## amorphous Si₂N₂O with 1.7 × 10¹⁴ NH₂/cm², 3.4 × 10¹⁴ OH/cm² and 3.4 × 10¹⁴ NH/cm², etch step (*N)(*O)2Si(NH2) + HCl(g) → (*N)(*O)SiCl(NH2) + *OH (HCl breaking the Si-O back bond), Si site with initial bond lengths Si-O 1.63, 1.64 Å and Si-N 1.71, 1.72 Å, breaking the 1.63 Å bond, 1.18 nm² cell
r2SCAN+rVV10 results
remark: its edge-sharing tetrahedra may be unusually reactive; one patch of a glass that a learned potential made; one site of one small amorphous model; the surface is metastable, as it has a lower form
length of the new silicon–chlorine bond in the reaction product: 2.06 Å
length of the new oxygen–hydrogen bond in the reaction product: 0.97 Å

## (2×1)-reconstructed Si(100) carrying one Cl on every dimer atom, etch step (*Si)2(*SiCl)SiCl + Cl(g) → (*Si)(*SiCl)SiCl2 + *Si• (Cl• breaking the Si-Si back bond; biaxially strained by +2%), 1.23 nm² surface cell
r2SCAN+rVV10 results
r(Si–Cl) for the newly formed bond, product: 2.07 Å